Simulation summary

[PBE0-1/3] CuAuBi2Te6 (space group Cm) (remark: doubtful: it includes the strain energy of another functional's geometry): energy of mixing from CuBiTe3 and AuBiTe3 in the Cmc21 structure = 1.232 meV/atom